Calculated properties

Compound	System	Functional	Remark	Infrared (IR) absorption intensity lost per simulation cell, as for one line of the same height [km/mol]
a-InGaZnO$_4$, bare surface	loss peak (mostly the symmetric C-H stretch of CH3 bonded to Al; the lower in wavenumber of 2 such) in the infrared difference spectrum (after less before, reacting groups only, field normal to the surface, 20 cm-1 line width) of the step AlMe2* → AlMe* + Me* (earlier: AlMe3 monomer dissociates at its bond to Me), cell area 1.2 nm²	r2SCAN+rVV10	not checked against measurements; one small patch, and a learned potential made the glass; the product may have lower forms	4.4